Crystal  Case  Theory  Remark  Mean O–Ta bond distance between adsorbate and surface [Å]  Mean charge of a molecule's largest adsorbed fragment from Bader analysis [e]  Change in the cell's dipole moment from the uninhibited surface (positive if its positive end points outward) [e Å]
amorphous Ta<sub>2</sub>O<sub>5</sub> surface with an OH density of 4.7 nm⁻²  inhibitor layer of acetylacetone (enol) (bound by Hacac + OH* → C5H7O2* + H2O), 1.27 nm² cell, 0.8 molecules per nm²  r2SCAN+rVV10  one patch of a glass that a learned potential made; the slab has a lower form  2.07  -0.59  0.30